Simulation summary

We ran HISS on a neutral O interstitial in La4N2O3 (C2/m) (45-atom cell) and found that its calculated widest gap near the Fermi level is 3.020 eV and its calculated gap between filled and empty levels is 3.020 eV. When the (010) surface of SrCa2Au (Pnma) (9.9 Å film) is calculated with PBEsol, the density of states within about 0.2 eV of the Fermi level is 0.973 states/eV per atom. When a substitutional Pb impurity at the Al site (Pb<sub>Al</sub>) (site 1 of 3) in WAl<sub>5</sub> (No. 182) (1 in 40) is calculated with HSE12s, the density of states within about 0.4 eV of the Fermi level is 0.169 states/eV per atom. When V2CoRu (P4/mmm) is calculated with LDA (remark: doubtful: it includes the strain energy of another functional's geometry), the energy of mixing from VRu and VCo in the Pm-3m structure is -1.719 meV/atom. When In substituting for Ca in Ca2CoTeO6 (P21/c) (1 in 8) is calculated with r2SCAN, the net spin moment of the cell is 11.07 μB and the largest spin moment on one atom is 2.559 μB. When a neutral Pt antisite on the Bi site (Pt<sub>Bi</sub>) (site 1 of 2) in Sr<sub>8</sub>PtBi<sub>5</sub> (No. 82) (28-atom cell, from the pure elements) is calculated with HSE06 (remark: doubtful: it includes the strain energy of another functional's geometry), the formation energy is 0.49 eV. We ran HSE06 on the (110) facet of SrHN (No. 107) (13.2 Å film) and found that its surface energy is 0.20 J/m². When NaLiTa<sub>2</sub>S<sub>4</sub> (No. 164) is calculated with HSE06, the calculated band gap is 1.07 eV. We ran LDA on Ga<sub>2</sub>Al<sub>6</sub>B<sub>8</sub>CN<sub>15</sub> (No. 1) and found that its calculated widest gap near the Fermi level is 3.197 eV. When Ir substituting for Pt in Y5Pt2Ag (Fmmm) (1 in 8) is calculated with PBEsol, the substitution energy is 0.56 eV. We ran r2SCAN on AuInSn (No. 131) and found that its formation energy is -0.19 eV per atom. When Mo<sub>6</sub>Cr<sub>7</sub> (No. 166) is calculated with HSE06 (remark: doubtful: it includes the strain energy of another functional's geometry), the formation energy is 0.76 eV per atom. When the (100) facet of UAsTe (No. 129) (8.1 Å film) is calculated with PBEsol, the mean distance to the nearest neighbour is 2.874 Å, the distance between the film's outermost nuclei is 6.505 Å and the shortest distance between two atoms is 2.631 Å. When BaPb<sub>3</sub>O<sub>4</sub> (No. 6) is calculated with SevenNet-l3i5+D3(BJ) (machine-learned potential), the highest zone-centre vibration of the computed cell is 404.3 cm⁻¹. We ran PBEsol on a sheet of HgGaTeI (remark: doubtful) and found that its ionization potential is 5.56 eV. We ran r2SCAN on a neutral missing Ir atom (v<sub>Ir</sub>) in L12 ScIr<sub>3</sub> (No. 221) (32-atom cell) and found that its mean outward shift of the defect site's first shell of neighbours is -0.013 Å and its largest shift of a host atom is 0.112 Å.